DFT results

formula & symmetry & method & density of states within about 0.2 eV of the Fermi energy [states/eV per atom] & spin polarization around the Fermi energy [%] & maximum spin magnetic moment on a single atom [μB] \\
\hline
CdNi$_2$Pt$_3$ & P4/mmm, no. 123 & LDA & 1.234 & -20.85 & 0.499 \\